Simulation summary

* BaSrMgSb2 [Cmc21]: r²SCAN+rVV10 VB1–VB2 splitting 0.10 eV
* C15H16N2O5 [P21]: r²SCAN+rVV10 VB1–VB2 splitting 0.13 eV
* CuGaTeS [I212121]: r²SCAN VB1–VB2 splitting 0.00 eV
* NaTlZrF6 [P-31c]: r²SCAN VB1–VB2 splitting 0.32 eV
* KLiSiAs2 [C2/m]: r²SCAN VB1–VB2 splitting 0.49 eV
* AgSn2(PO4)3 [R-3]: r²SCAN VB1–VB2 splitting 0.00 eV
* GeSi2O6 [C2/c]: r²SCAN VB1–VB2 splitting 0.18 eV
* La3Bi13Ti12O48 [P1]: r²SCAN VB1–VB2 splitting 0.02 eV
* Na6UMo4O18 [P-1]: r²SCAN VB1–VB2 splitting 0.00 eV
* Ca2Sn2S5 [Cmc21]: r²SCAN+rVV10 VB1–VB2 splitting 0.00 eV
* aluminate sodalite Ca4Al6WO16 [I-43m]: r²SCAN VB1–VB2 splitting 0.15 eV
* CsB9H14 [P-1]: r²SCAN VB1–VB2 splitting 0.00 eV